Within PBEsol, TaWSi2As2 (P4mm) is found to have an E$_{f}$ of -0.4 eV atom⁻¹.

ordered Ba$_{0.5}$Ca$_{0.5}$As (No. 187) was studied in r2SCAN, where its E$_{f}$ equals -1.3 eV atom⁻¹.

Ge$_{3}$Si$_{11}$ (No. 119) was studied in r2SCAN, where its E$_{f}$ equals 0.0 eV atom⁻¹.

Within PBEsol, InAg$_{2}$Au (No. 139) is found to have an E$_{f}$ of -0.1 eV atom⁻¹.

L21 InAg$_{2}$Sc was studied in SCAN, where its E$_{f}$ equals -0.4 eV atom⁻¹.

Within SCAN+rVV10, Ba2Nb2O7 (C2/m) (remark: doubtful: it includes the strain energy of another functional's geometry) is found to have an E$_{f}$ of -3.2 eV atom⁻¹.

Li$_{2}$Ba$_{2}$SbBi (No. 187) was studied in PBEsol, where its E$_{f}$ equals -0.9 eV atom⁻¹.

Cs$_{2}$TeBr$_{4}$I$_{2}$ (No. 139) was studied in HSE06, where its E$_{f}$ equals -1.1 eV atom⁻¹.

Within vdW-DF2, RuLuCsH$_{6}$ (No. 216) is found to have an E$_{f}$ of -0.2 eV atom⁻¹.

Within LDA, PbPtCd$_{2}$Sr (No. 107) (remark: doubtful: it includes the strain energy of another functional's geometry) is found to have an E$_{f}$ of -0.4 eV atom⁻¹.

CsMgBeF5 (P1) was studied in HSE06, where its E$_{f}$ equals -3.4 eV atom⁻¹.

Within r2SCAN, AlCo3Ge2 (P6/mmm) is found to have an E$_{f}$ of -0.2 eV atom⁻¹.

Within vdW-DF-cx, Al$_{3}$IrMg$_{2}$ (No. 166) is found to have an E$_{f}$ of -0.4 eV atom⁻¹.

Ga$_{2}$Pd$_{3}$ (No. 139) was studied in PET-OMat-S (machine-learned potential), where its E$_{f}$ equals -0.6 eV atom⁻¹.

Within PET-OMat-S (machine-learned potential), BiAg$_{2}$NaBr$_{6}$ (No. 146) is found to have an E$_{f}$ of -0.9 eV atom⁻¹.

YNiAs (P-6m2) was studied in HSE06, where its E$_{f}$ equals -1.2 eV atom⁻¹.

Within LDA, MnLaSbO$_{6}$ (No. 149) (remark: doubtful: it includes the strain energy of another functional's geometry) is found to have an E$_{f}$ of -2.3 eV atom⁻¹.

ordered Na$_{1.75}$Li$_{0.25}$Te (No. 215) was studied in PET-OMat-S (machine-learned potential), where its E$_{f}$ equals -0.9 eV atom⁻¹.

PdV$_{2}$ (No. 129) was studied in vdW-DF-cx, where its E$_{f}$ equals -0.2 eV atom⁻¹.

Cd$_{4}$CsAs$_{3}$ (No. 123) was studied in LDA (remark: doubtful: it includes the strain energy of another functional's geometry), where its E$_{f}$ equals -0.2 eV atom⁻¹.

Within r2SCAN, ScYN$_{2}$ (No. 12) is found to have an E$_{f}$ of -2.0 eV atom⁻¹.

Within r2SCAN+rVV10, AgRuSr$_{2}$Si$_{2}$ (No. 115) (remark: doubtful: it includes the strain energy of another functional's geometry) is found to have an E$_{f}$ of -0.3 eV atom⁻¹.

Within PBEsol, CdBe6S7 (R3m) is found to have an E$_{f}$ of -1.0 eV atom⁻¹.

Rb4NbO4 (C2/m) was studied in SCAN+rVV10 (remark: doubtful: it includes the strain energy of another functional's geometry), where its E$_{f}$ equals -1.8 eV atom⁻¹.

Pt$_{3}$RhCa$_{2}$ (No. 166) was studied in optB88-vdW, where its E$_{f}$ equals -0.9 eV atom⁻¹.

NbNiCuAl (P-6m2) was studied in HSE06, where its E$_{f}$ equals -0.3 eV atom⁻¹.

B$_{4}$PAsSb$_{2}$ (No. 38) was studied in r2SCAN, where its E$_{f}$ equals 0.1 eV atom⁻¹.

Zn$_{2}$BaGeAs (No. 107) was studied in HSE06, where its E$_{f}$ equals -0.5 eV atom⁻¹.

Within HSE06, CuHg2GaS4 (I-4) is found to have an E$_{f}$ of -0.5 eV atom⁻¹.

Within vdW-DF-C09, ZnPt$_{2}$Sc$_{3}$ (No. 123) is found to have an E$_{f}$ of -1.0 eV atom⁻¹.

Within LDA, BiIn3Se6 (Pm) is found to have an E$_{f}$ of -0.5 eV atom⁻¹.

Within r2SCAN, ordered Al$_{0.2}$Sc$_{0.4}$Ga$_{0.4}$N (No. 166) is found to have an E$_{f}$ of -1.2 eV atom⁻¹.